low-density a-InGaZnO4 (ρ = 5.53 g/cm³), O atom (bonded to 1 Ga and 2 Zn; 3.51 Å from the defect) at interstitial H (charge +1; as a hydroxyl; nearest metals Ga at 2.3 Å, Zn at 2.6 Å, Zn at 2.9 Å, Zn at 3.6 Å and Zn at 3.6 Å) | HSE06 on r²SCAN geometries (remark: such values missed their lab check; a learned potential made the glass; includes a lasting rearrangement of the glass) | quadrupole coupling C_Q of ¹⁷O: 4.06 MHz
a-InGaZnO (In:Ga:Zn = 1:2:1), O atom (bonded to 2 In and 1 Zn at 1.93 to 2.12 Å), quenched, defect-free, sample ID 2 | r²SCAN with semicore states (remark: such values missed their lab check; a learned potential made the glass) | quadrupole coupling C_Q of ¹⁷O: 4.24 MHz
a-InGaZnO (In:Ga:Zn = 3:1:1), O atom (bonded to 1 Ga and 2 Zn; 2.70 Å from the defect) at an O vacancy (charge 0; the missing O was bonded to 1 In and 3 Zn; nearest metals In at 1.2 Å, Zn at 2.0 Å, Zn at 2.4 Å, Zn at 2.8 Å and Zn at 3.3 Å) | HSE06 on r²SCAN geometries (remark: such values missed their lab check; a learned potential made the glass) | quadrupole coupling C_Q of ¹⁷O: -4.31 MHz
a-InGaZnO (In:Ga:Zn = 1:1:2), O atom (bonded to 2 Ga and 2 Zn at 1.86 to 2.18 Å), quenched, defect-free, sample ID 3 | r²SCAN with semicore states (remark: such values missed their lab check; a learned potential made the glass) | quadrupole coupling C_Q of ¹⁷O: -2.77 MHz
a-InGaZnO (In:Ga:Zn = 4:2:3), O atom (bonded to 2 In and 1 Zn; to 2 In and 2 Zn without the defect; 2.35 Å from the defect) at an O vacancy (charge 0; the missing O was bonded to 2 In and 2 Zn; nearest metals In at 2.1 Å, Zn at 2.1 Å, Zn at 2.6 Å, In at 3.2 Å and In at 3.5 Å) | r²SCAN (remark: such values missed their lab check; a learned potential made the glass; it may ionize in a larger cell; includes a lasting rearrangement of the glass) | quadrupole coupling C_Q of ¹⁷O: 5.78 MHz | field-gradient asymmetry η: 0.51
a-InGaZnO (In:Ga:Zn = 2:2:1), O atom (bonded to 2 In, 1 Ga and 1 Zn; 3.28 Å from the defect) at interstitial H (charge -1; as a hydroxyl; nearest metals Ga at 2.3 Å, In at 2.5 Å, In at 2.7 Å, In at 2.9 Å and Zn at 3.2 Å) | r²SCAN (remark: such values missed their lab check; a learned potential made the glass; metals trap two of the electrons, and in HSE06 such forms are almost never as stable as charge +1) | quadrupole coupling C_Q of ¹⁷O: 3.57 MHz | field-gradient asymmetry η: 0.81
amorphous In-Zn oxide (In:Zn = 5:1), O atom (bonded to 3 In and 1 Zn; 3.35 Å from the defect) at an O vacancy holding two H (charge 0; as two H on metals; the missing O was bonded to 3 In; nearest metals In at 2.0 Å, In at 2.1 Å, In at 2.3 Å, In at 2.8 Å and In at 3.3 Å) | LAK on r²SCAN geometries (remark: such values missed their lab check; a learned potential made the glass; the sign means little, as η is near 1) | quadrupole coupling C_Q of ¹⁷O: 2.05 MHz
a-InGaZnO (In:Ga:Zn = 1:3:2), O atom (bonded to 2 In, 1 Ga and 1 Zn at 1.81 to 2.31 Å), quenched, defect-free, sample ID 3 | r²SCAN (remark: such values missed their lab check; a learned potential made the glass; the sign means little, as η is near 1) | quadrupole coupling C_Q of ¹⁷O: 3.14 MHz | field-gradient asymmetry η: 0.98